DFT results

ScBiO₂Te (I4mm, No. 107), biaxial ε_∥ = -2%, (110) plane; PBEsol; out-of-plane strain ε_⊥ for the (110) orientation: 1.139 %
HgZn₂Sn₃P₆ (P4̄m2, No. 115), biaxial ε_∥ = +1%, (110) plane; PBE; out-of-plane strain ε_⊥ for the (110) orientation: -1.034 %
Sc2AlN3 (I4/mmm), +1.2% biaxial strain in the (110) plane; PBE; out-of-plane strain ε_⊥ for the (110) orientation: -0.733 %
La₃Si₂ (P4/mbm, No. 127), biaxial ε_∥ = -0.5%, (110) plane; PBE; out-of-plane strain ε_⊥ for the (110) orientation: 0.545 %
epsilon-TiH₂, biaxial ε_∥ = -0.5%, (110) plane; PBEsol; out-of-plane strain ε_⊥ for the (110) orientation: 0.740 %
ordered PbHf₀.₅Zr₀.₅O₃ (I4mm, No. 107), biaxial ε_∥ = +2%, (110) plane; r2SCAN; out-of-plane strain ε_⊥ for the (110) orientation: -1.293 %
Cd₂SO (P4/mmm, No. 123), biaxial ε_∥ = +1%, (110) plane; r2SCAN; out-of-plane strain ε_⊥ for the (110) orientation: -0.885 %
CuTlSe2 (I-42d), -1.5% biaxial strain in the (110) plane; PBEsol; out-of-plane strain ε_⊥ for the (110) orientation: 1.444 %